First-principles data

Compound  System  Theory  Remark  q$_{IAO}$(N) in the ground state [e]
Si3N4 on the polar faces of Al0.25Ga0.75N  N atom (bonded to 1 Al at 1.82 Å and 2 Ga at 1.85 to 1.87 Å; 3.6 Å from the defect's centre; 0.9 Å into the Al0.25Ga0.75N from the interface at the N face (000-1) of Al0.25Ga0.75N) at an N vacancy (charge +1; 2.3 Å into the amorphous Si3N4 from the interface at the N face (000-1) of Al0.25Ga0.75N) in a stack  HSE06  one small model of the interface; includes a wider rearrangement of the stack; a bond of the stack has broken; a lower structure may be missing  -1.00